Crystal  Space group  System  Theory  Remark  Result
HfGeTi2O8  Pmm2  +0.75% shear strain between [010] and [001]  PET-OMAD-S+D3(BJ) (machine-learned potential)  doubtful: it relaxed to a cell whose proportions differ from the given one's by over 8%  energy relative to the unstrained structure -14.88 meV atom⁻¹; tangential stress -1.956 GPa
ordered MoS0.25Se1.75  P3m1  biaxially strained by -1% in the (0001) plane  PET-OMat-S+D3(BJ) (machine-learned potential)  -  energy relative to the unstrained structure 2.647 meV atom⁻¹; mean in-plane stress (negative in compression) -2.217 GPa
alpha-silicon nitride  -  biaxially strained by +1.6% in the (11-20) plane  GGA-PBE  doubtful  energy relative to the unstrained structure 7.468 meV atom⁻¹
ordered Ge0.125Si0.875  P-4m2  biaxially strained by -1% in the (001) plane  revPBE  -  energy relative to the unstrained structure 2.163 meV atom⁻¹; mean in-plane stress (negative in compression) -1.653 GPa
TiW  P21/m  biaxially strained by +0.5% in the (001) plane  EAM (force field)  -  energy relative to the unstrained structure 0.896 meV atom⁻¹; mean in-plane stress (negative in compression) 1.653 GPa
InGa2N3  Cm  (100) biaxial strain, ε∥ = +2%, ε⊥ = 0  GFN1-xTB (tight binding)  -  energy relative to the unstrained structure 7.501 meV atom⁻¹; mean in-plane stress (negative in compression) 4.020 GPa
zinc blende ZnS  F-43m  biaxially strained by +1.2% in the (001) plane  PET-OMat-S+D3(BJ) (machine-learned potential)  -  energy relative to the unstrained structure 1.497 meV atom⁻¹; mean in-plane stress (negative in compression) 1.047 GPa
ordered YSc0.5In0.5N2  Cm  (001) biaxial strain, ε∥ = +2%, ε⊥ = 0  PET-OMAD-S (machine-learned potential)  -  energy relative to the unstrained structure 12.61 meV atom⁻¹; mean in-plane stress (negative in compression) 7.352 GPa
Ni3CuAl4  P4/mmm  uniaxial [001] strain of +3%  EAM (force field)  -  energy relative to the unstrained structure -0.743 meV atom⁻¹; uniaxial stress (+ tensile, − compressive) -0.801 GPa
PtS2  P-3m1  +1% biaxial strain in the (0001) plane  PET-MAD-S 1.6+D3(BJ) (machine-learned potential)  doubtful: it relaxed to a cell whose proportions differ from the given one's by over 8%  energy relative to the unstrained structure 2.081 meV atom⁻¹; mean in-plane stress (negative in compression) 1.830 GPa
WMoO6  P21/m  +3% biaxial strain in the (001) plane  DFT-LDA  -  energy relative to the unstrained structure 21.43 meV atom⁻¹; mean in-plane stress (negative in compression) 8.352 GPa
Ga6AlP2As5  Cm  +1% uniaxial strain along [100]  GGA-PBE  -  energy relative to the unstrained structure 0.552 meV atom⁻¹; uniaxial stress (+ tensile, − compressive) 0.845 GPa
B1 sodium fluoride  -  biaxially strained by +1.5% in the (111) plane  PET-OMat-S (machine-learned potential)  -  energy relative to the unstrained structure 1.545 meV atom⁻¹; mean in-plane stress (negative in compression) 1.265 GPa
YScN2  P4/mmm  under uniaxial strain of +2% in the [110] direction, other dimensions fixed  vdW-DF2  -  energy relative to the unstrained structure 4.927 meV atom⁻¹; uniaxial stress (+ tensile, − compressive) 5.473 GPa
tetragonal silicon disulfide  I-42d  biaxially strained by +0.75% in the (001) plane  PET-OMat-S (machine-learned potential)  -  energy relative to the unstrained structure 0.173 meV atom⁻¹; mean in-plane stress (negative in compression) 0.160 GPa
ordered Ge1.5Si1.5N4  P-6  biaxially strained by +2% in the (0001) plane  PET-OMAD-S (machine-learned potential)  -  energy relative to the unstrained structure 12.56 meV atom⁻¹; mean in-plane stress (negative in compression) 8.674 GPa
Cd2SSe  Cm  +1% biaxial strain in the (100) plane, other dimensions held  Stillinger-Weber (force field)  -  energy relative to the unstrained structure 2.214 meV atom⁻¹; mean in-plane stress (negative in compression) 1.331 GPa
ordered Hf0.75Zr0.25Se2  C2/m  biaxially strained by -0.8% in the (100) plane  PBE+D3(BJ)  -  energy relative to the unstrained structure 1.445 meV atom⁻¹; mean in-plane stress (negative in compression) -1.153 GPa
Al5Ga3N8  P-4  -3.6% biaxial strain in the (100) plane, other dimensions held  PBE+D4  -  energy relative to the unstrained structure 40.24 meV atom⁻¹; mean in-plane stress (negative in compression) -17.87 GPa
In2AlP2As  P3m1  biaxially strained by +1.5% in the (0001) plane  GFN1-xTB (tight binding)  -  energy relative to the unstrained structure 3.614 meV atom⁻¹; mean in-plane stress (negative in compression) 1.601 GPa
Si2CGe  P3m1  biaxially strained by +1% in the (0001) plane  PET-OMAD-S (machine-learned potential)  -  energy relative to the unstrained structure 1.599 meV atom⁻¹; mean in-plane stress (negative in compression) 1.701 GPa
ordered Ge0.25Si0.75O2  P2/m  uniaxial [100] strain of -1.2%  GGA-PBE  -  energy relative to the unstrained structure 1.106 meV atom⁻¹; uniaxial stress (+ tensile, − compressive) -3.236 GPa
ordered W0.25Mo0.75S2  P-6m2  biaxially strained by +2% in the (0001) plane  GFN1-xTB (tight binding)  doubtful: it relaxed to a cell whose proportions differ from the given one's by over 8%  energy relative to the unstrained structure 8.537 meV atom⁻¹; mean in-plane stress (negative in compression) 3.763 GPa
layered lithium niobite  -  biaxially strained by +0.5% in the (0001) plane  GGA-PBE  -  energy relative to the unstrained structure 0.636 meV atom⁻¹; mean in-plane stress (negative in compression) 2.530 GPa
YSc2InN4  I-4m2  (001) biaxial strain, ε∥ = +2.25%, ε⊥ = 0  GGA-PBEsol  doubtful  energy relative to the unstrained structure 15.64 meV atom⁻¹
Sr2AsH  P4/mmm  (001) biaxial strain, ε∥ = -3%, ε⊥ = 0  GGA-PBE  -  energy relative to the unstrained structure 17.10 meV atom⁻¹; mean in-plane stress (negative in compression) -3.583 GPa
ordered Mg0.75Zn0.25O  R-3m  uniaxial [11-20] strain of +1%  rigid-ion Morse (force field)  -  energy relative to the unstrained structure 0.753 meV atom⁻¹; uniaxial stress (+ tensile, − compressive) 2.548 GPa
Na2CaOF2  P4/mmm  uniaxial [001] strain of +1%  PET-MAD-S 1.6+D3(BJ) (machine-learned potential)  -  energy relative to the unstrained structure 0.809 meV atom⁻¹; uniaxial stress (+ tensile, − compressive) 1.593 GPa
Bi2Se2Te  -  sheet, -0.8% biaxial strain in its plane  RPBE+D3  -  energy relative to the unstrained structure 1.213 meV atom⁻¹; average in-plane stress σ2D (+ tensile, − compressive) -0.647 N/m
ordered Sn0.2Si0.8  Cm  biaxially strained by -0.5% in the (010) plane  GGA-PBE  -  energy relative to the unstrained structure 0.602 meV atom⁻¹; mean in-plane stress (negative in compression) -0.835 GPa
ordered AlAs0.5P0.5  P3m1  biaxially strained by +3% in the (10-10) plane  SevenNet-0 (machine-learned potential)  -  energy relative to the unstrained structure 16.92 meV atom⁻¹; mean in-plane stress (negative in compression) 4.025 GPa
ordered Al0.625In0.125Ga0.25Sb0.25As0.75  Pm  uniaxial [010] strain of -2%  MACE-MPA-0 (machine-learned potential)  -  energy relative to the unstrained structure 2.467 meV atom⁻¹; uniaxial stress (+ tensile, − compressive) -1.559 GPa